Simulation summary

Calculations on HfCl4 adsorbed on α-cristobalite SiO2(101) surface with 4.9 Cl atoms per nm² (1.63 nm² cell, gas at 10 Pa) with transition-state theory on HSE06-D3(BJ)//r²SCAN+rVV10 (remark: not checked against measurements) yield a log₁₀ of the equilibrium fractional surface coverage of the undissociated molecule at 250 °C, reactions excluded of -8.6.
Calculations on tetrakis(dimethylamido)zirconium adsorbed on a full inhibitor layer of aniline (bound by aniline → C6H6N* + ½ H2; 4.5 per nm²) on bare TiN(100) (1.78 nm² cell, gas at 10 Pa) with transition-state theory on rev-vdW-DF2//r²SCAN+rVV10 (remark: not checked against measurements; its electronic state is in doubt; with estimated vibrations) yield a log₁₀ of the equilibrium fractional surface coverage of the undissociated molecule at 250 °C, reactions excluded of -10.3.
Calculations on MoCl5 adsorbed on β-Si3N4(0001) surface terminated with 6.0 OH nm⁻² and 6.0 NH nm⁻² (1.50 nm² cell, gas at 10 Pa) with transition-state theory on optB88-vdW//r²SCAN+rVV10 (remark: not checked against measurements; includes a surface proton's move; the slab has a lower form) yield a log₁₀ of the equilibrium fractional surface coverage of the undissociated molecule at 250 °C, reactions excluded of 0.0.
Calculations on tricarbonyl(cycloheptatriene)molybdenum adsorbed on a full inhibitor layer of bis(dimethylamino)dimethylsilane (bound by SiMe2(NMe2)2 + H* → SiC4H12N* + C2H7N; 1.8 per nm²), less one molecule per cell, on a-Al2O3 slab with 7.2 surface OH per nm² (1.11 nm² cell, gas at 10 Pa) with transition-state theory on r²SCAN+rVV10 (remark: not checked against measurements; one patch of a glass that a learned potential made; the slab has a lower form; with estimated vibrations) yield a log₁₀ of the equilibrium fractional surface coverage of the undissociated molecule at 250 °C, reactions excluded of -4.5.
With transition-state theory on rev-vdW-DF2//r²SCAN+rVV10, we obtain for BCl3 adsorbed on a-HfO2 slab with 6.7 surface OH per nm² (1.19 nm² cell, gas at 10 Pa) (remark: not checked against measurements; includes a surface proton's move; one patch of a glass that a learned potential made) a log₁₀ of the equilibrium fractional surface coverage of the undissociated molecule at 250 °C, reactions excluded of 0.0.
With transition-state theory on rev-vdW-DF2//r²SCAN+rVV10, we obtain for bis(cyclopentadienyl)dihydridomolybdenum adsorbed on a full inhibitor layer of (dimethylamino)trimethylsilane (bound by SiMe3(NMe2) → SiC5H14N* + ½ H2; 2.0 per nm²) on bare Mo(110) surface (1.54 nm² cell, gas at 10 Pa) (remark: not checked against measurements; it binds more strongly between the inhibitors; rates may be too high at low temperature; with estimated vibrations) a log₁₀ of the equilibrium fractional surface coverage of the undissociated molecule at 250 °C, reactions excluded of -8.5.
With transition-state theory on r²SCAN+rVV10, we obtain for bis(ethylcyclopentadienyl)ruthenium adsorbed on a full inhibitor layer of 2,2,6,6-tetramethyl-3,5-heptanedione (enol) (bound by Hthd → C11H19O2* + ½ H2; 1.3 per nm²), less one molecule per cell, on bare Cu(111) surface (1.48 nm² cell, gas at 10 Pa) (remark: not checked against measurements; the inhibitors move aside, over an unknown barrier; with estimated vibrations) a log₁₀ of the equilibrium fractional surface coverage of the undissociated molecule at 250 °C, reactions excluded of -3.8.
With transition-state theory on optB88-vdW//r²SCAN+rVV10, we obtain for tricarbonyl(trimethylenemethane)ruthenium adsorbed on a full inhibitor layer of methanesulfonic acid (bound by MeSO3H → CH3SO3* + ½ H2; 5.7 per nm²) on bare Ru(0001) surface (1.57 nm² cell, gas at 10 Pa) (remark: not checked against measurements; with estimated vibrations) a log₁₀ of the equilibrium fractional surface coverage of the undissociated molecule at 250 °C, reactions excluded of -9.4.
With transition-state theory on r²SCAN+rVV10, we obtain for bis(ethylcyclopentadienyl)ruthenium adsorbed on a full inhibitor layer of trimethoxy(propyl)silane (bound by Si(nPr)(OMe)3 → SiC5H13O2* + CH2O* + ½ H2; 2.0 per nm²) on bare W(110) surface (1.48 nm² cell, gas at 10 Pa) (remark: not checked against measurements; with estimated vibrations) a log₁₀ of the equilibrium fractional surface coverage of the undissociated molecule at 250 °C, reactions excluded of -5.3.
Calculations on MoO2Cl2 adsorbed on a full inhibitor layer of bis(dimethylamino)dimethylsilane (bound by SiMe2(NMe2)2 + H* → SiC4H12N* + C2H7N; 3.1 per nm²), less one molecule per cell, on a-Ta2O5 slab with 4.7 surface OH per nm² (1.27 nm² cell, gas at 10 Pa) with transition-state theory on optB88-vdW//r²SCAN+rVV10 (remark: not checked against measurements; a better pose may have been missed; one patch of a glass that a learned potential made; the slab has a lower form; with estimated vibrations) yield a log₁₀ of the equilibrium fractional surface coverage of the undissociated molecule at 400 °C, reactions excluded of -9.0.